Q: What does HSE06 give for the (11-20) surface of Zn2In2O5 (R3m) (ending in Zn2In2O5 over Zn2In2O5, from the bulk band edges)?
A: The ionization potential is 6.80 eV.

Q: What does HSE06 give for a (0 1 0)-oriented surface of thortveitite-type Zn2V2O7 (top layer Zn, then 2 O, from the bulk band edges)?
A: The ionization potential is 8.27 eV.

Task: estimate the r²SCAN result for a (1 0 0)-oriented surface of Ce2Mo2C3 (No. 12) (top layer Ce, then Mo and, on the other side, top layer C, then Ce).
Answer: average surface energy 2.09 J m⁻² and mean tensile surface stress τ (in-plane average) 0.3 N/m

Q: What does HSE06 give for a (1 0 -2)-oriented surface of Pb2CrF7 (No. 14) (top layer F, then F, F and F, from the bulk band edges)?
A: The ionization potential is 8.05 eV.

Task: estimate the r2SCAN+rVV10 with HSE06 band edges result for the point defect Nb_Mo in WMoSe2S2 (No. 187) (growth conditions most conducive to defect formation).
Answer: formation energy at the VBM for charge state 0 0.75 eV and formation energy at the VBM for charge state -1 0.83 eV

Task: estimate the r²SCAN result for a (2-1-13)-oriented surface of Li8PbO6 (No. 148) (top layer Li, then Li, Li and 2 O).
Answer: surface relaxation Δz of the outer Li atoms (relative to the slab center, outward positive) -0.01 Å

Q: What does r2SCAN with HSE06 band edges give for interstitial H in SrCF (C2/m) (in the growth that favours it most)?
A: The formation energy at the VBM for charge state +1 is -1.61 eV, the formation energy at the VBM for charge state 0 is 1.93 eV and the formation energy at the VBM for charge state -1 is 4.98 eV.

Q: What does HSE06 on a learned potential's paths give for Cu_i migration in CuBS2 (No. 122) (ion charge: 1, path: the easiest)?
A: The migration energy is 0.10 eV.

Task: estimate the r²SCAN result for a (1 3 0)-oriented surface of Zr4NiN2 (No. 63) (top layer Ni, then Zr).
Answer: surface relaxation Δz of the outer Ni atoms (relative to the slab center, outward positive) -0.18 Å

Task: estimate the r²SCAN result for a (1 0 1)-oriented surface of Ti4IrAg (No. 123) (top layer Ti, then Ti and IrAg).
Answer: E_vac − E_F 3.27 eV

Task: estimate the r2SCAN with HSE06 band edges result for the point defect Cl_O in alpha-PbO2-type GeO2 (growth conditions most conducive to defect formation).
Answer: ΔH_f (E_F = E_VBM + E_g/2) 2.84 eV

Q: What does HSE06 give for a random alloy of YV0.875Al0.125O3 (Pnma)?
A: The theoretical energy band gap is 2.41 eV.